DFT results

According to r2SCAN+rVV10, Ag₁₆Hg₇NiSn₈Se₈S₂₄ [Cm] has a formation energy per atom of -0.28 eV/atom.
According to r²SCAN, an ordered Mg₀.₈Hg₀.₂S(11-20) slab [R3m] has an ionization potential of 6.01 eV.
According to a hydrogen-like model (on r2SCAN's band mass), substitutional In on the Mg site (In_Mg) in chalcopyrite MgSiAs₂ (remark: a hydrogen-like estimate) has a HSE06 donor ionization energy of 0.04 eV and a HSE06 trap depth of the deepest defect level, relative to the nearest band edge of 0.04 eV.
At the r2SCAN+rVV10 level, an ordered Mg₀.₅Hg₀.₅Te(10-14) slab [R3m] shows a surface energy per unit area of 0.40 J m⁻².
According to r2SCANh, BaPdS₂ [Cmcm] has a V/N of 25.8 Å³/atom.
According to r2SCAN+rVV10, BaY₂F₈ [C2/m] has a magnetization M of 0.00 μ_B/atom.
In experiments on CaMgSiO4 (Pnma), the density is 3.016 g/cm³ (monticellite). According to r2SCAN+rVV10, monticellite (CaMgSiO₄) has a ρ of 3.09 g/cc, an E_compound − E_competing phases of -12 meV atom⁻¹ and an energy of cohesion of 6.15 eV/atom.
According to r2SCAN+rVV10, PbS₃ [P2₁/m] has a ρ of 4.95 g/cc, an E_compound − E_competing phases of 84 meV atom⁻¹ and an energy of cohesion of 3.33 eV/atom.
At the r²SCAN level, FeSiB [C2/m] shows a bulk modulus B of 213 GPa.
At the r²SCAN level, interstitial S (Sᵢ) in Pd₉GaSn₂ [I4mm] (remark: with the framework broken) shows a S–host binding energy for a single guest atom of -1.33 eV.
According to an optimally tuned hybrid (PBE-based), AgAlTeSe [I212121] has a tuned fraction of short-range exact exchange of 35.2 % and a spread of the WF selected for tuning of 3.14 Å².
At the r²SCAN level, Ba3SnN [P4/mmm] (remark: the magnetic order is undecided) shows a max. atomic moment of 0.34 μ_B, a μ_0M_s of 0.06 T, an absolute spin polarisation at the Fermi level of 69 % and an energy advantage of parallel spin alignment over the best alternative arrangement of 0.0 meV per magnetic atom.